When orthorhombic NiGe (Pnma, no. 62) is calculated with DFT (r2SCAN), the surface energy for the energetically favored orientation and termination is 1.24 J/m^2.
We ran RPBE on tetragonal Ni2 Sb2 Sc1 (P4/nmm, no. 129) and found that its RPBE adsorption energy of Cl is -1.73 eV and its hydrogen adsorption energy minus chlorine adsorption energy calculated with the RPBE functional is 1.13 eV.
When the orthorhombic Bi1 O4 Ta1 (010) surface (Pnna, no. 52) is calculated with DFT (r2SCAN), the semi-local DFT ionization potential (IP) is 5.24 eV and the χ (semilocal DFT) is 1.70 eV.
We ran DFT (r2SCAN) on the monoclinic Ga16 Se31 Te8 W1 (100) surface (Cm, no. 8) (remark: may be polar) and found that its E_surf is 0.16 J/m^2.
We ran DFT (PBEsol) on Ba3CaZn2 (P4mm) and found that its ΔE_f is -0.11 eV atom⁻¹.
When monoclinic C2 Hg1 N2 S2 (C2/m, no. 12) is calculated with optB86b-vdW, the E_exfol is 16.5 meV/Å².
When tetragonal ordered Ga₀.₂₅Al₀.₇₅Sb (I-42m, no. 121) is calculated with r2SCAN+rVV10, the net spin moment is 0.00 μB/atom.
When orthorhombic Rh1 S16 W7 (Amm2, no. 38) (spin-restricted) is calculated with HSE06+D3, the density ρ is 7.81 g/cm³.
We ran r2SCAN+rVV10 on orthorhombic C1 Te1 Zr3 (Cmcm, no. 63) and found that its shear modulus G is 74 GPa and its Young's modulus (Y) is 189 GPa.
When trigonal Ac1 Bi4 In4 Sr1 (P-3m1, no. 164) is calculated with r2SCAN+rVV10, the density ρ is 7.32 g/cm³, the energy relative to competing phases is 86 meV/atom, the cohesive energy per atom is 3.07 eV atom⁻¹ and the electronic DOS g(E_F) is 0.41 per eV per atom.
When the point defect Al_Si in 4H-SiC (P6₃mc, no. 186) is calculated with the study of a defect (r2SCAN, against HSE06's band edges, with one trapped carrier's self-interaction removed), the formation energy of the defect with the Fermi level at mid-gap, under growth conditions that favour it is 0.56 eV.
We ran r2SCAN+rVV10 on tetragonal Ba3 O1 Te2 (P4/nmm, no. 129) and found that its net spin moment is 0.00 μB/atom.